Q: What does LDA (VWN) give for the Co2RuTa(100) surface (I4/mmm, tetragonal) (9.2 Å thick layer) (remark: doubtful: it includes the strain energy of another functional's geometry)?
A: The specific surface energy is 3.42 J/m².

Task: estimate the PET-MAD-S 1.6 (machine-learned potential) result for the AgCu4Pt2(11-20) surface (R3m, rhombohedral) (5.4 Å thick layer).
Answer: specific surface energy 1.79 J/m²